First-principles data

crystal & space group & functional & ΔE$_f$ [eV/atom] \\
\hline
SmBi$_2$TiNbO$_9$ & P2$_1$, No. 4 & HSEsol & -2.58 \\